compound  system  theory  remark  ⁸⁹Y isotropic hyperfine coupling constant [MHz]  Y-89 axial HFCC b (A∥ = a_iso + 2b) [MHz]
cubic Y2O3  Al_Y-Al_Y, charge +1, spin 1/2, on the Y site with 6 O at a mean 2.28 Å and the Y site with 6 O at a mean 2.28 Å, about C1 symmetry, nucleus: Y with 6 O at 2.22 to 2.38 Å, 4.68 Å from the atom with the most spin  DD-PBE0 on HSE06 geometries  a lower, rearranged state exists; the isotropic part lacks core polarization  -1.85  -0.79